According to RPBE//rev-vdW-DF2, the reaction N2H4* → NH2NH* + H* on Rh(211) precovered with 1.7 (MeCp) per nm² (1.78 nm² cell) (remark: the layer has a lower arrangement that the search missed; any barrier to entering the layer is left out) has an E_TS relative to the gas-phase reactant of 0.06 eV.
According to RPBE//rev-vdW-DF2, the reaction Al(CH3CH(CH2)CH3)3* → Al(CH3CH(CH2)CH3)2* + CH3CH(CH2)CH3* on Al/Ni-terminated NiAl(110) precovered with 1.2 iPr-dad per nm² (1.64 nm² cell, iPr-dad: 1,4-diisopropyl-1,4-diazabutadiene) (remark: any barrier to entering the layer is left out) has an E_TS relative to the gas-phase reactant of 2.53 eV.